1. triclinic W<sub>8</sub>Sc<sub>7</sub>BiSr<sub>16</sub>O<sub>48</sub> (space group P-1): r²SCAN+U cell volume per atom 13.2 Å³/atom